HSE06 gives the (11-20) surface of SrPtTeO6 [P312] (d_slab = 10.5 Å) a calculated band gap of 2.26 eV.

PBEsol predicts that the (010) surface of SrZnSn2 [P21/m] (9.0 Å film) (remark: doubtful: the reference from which the result counts may be unsound) has a surface energy of 0.62 J m⁻².

HSE06 gives the (100) surface of NbPd4 [I4/m] (d_slab = 9.4 Å) a work function φ of 4.21 eV.

PBEsol predicts that a neutral Sn self-interstitial (Sn(i)) in Pb4Sn2S3Te3 [P3m1] (vs. pure elements, 48 atoms/cell) (remark: doubtful) has an energy of formation of 1.99 eV.